{"compound": "MgPb₂SnS₄", "space_group": "P2/m", "system": "-1.2% strain applied along the [100] axis", "method": "PBEsol", "lowest zone-centre optic mode frequency (negative when imaginary) [cm-1]": 42.96}
{"compound": "W₂Nb", "space_group": "Cmcm", "system": "+2.4% biaxial strain in (100), no Poisson relaxation", "method": "PET-OMAD-S (machine-learned potential)", "lowest zone-centre optic mode frequency (negative when imaginary) [cm-1]": 113.8}
{"compound": "Sn₃Pb₂Si₃", "space_group": "P3m1", "system": "+1% biaxial strain parallel to (101̄0)", "method": "optPBE-vdW", "lowest zone-centre optic mode frequency (negative when imaginary) [cm-1]": 28.80}
{"compound": "Rb₂PbSe₂O₈", "space_group": "R3̄m", "method": "MACE-MPA-0 (machine-learned potential)", "lowest zone-centre optic mode frequency (negative when imaginary) [cm-1]": 16.90}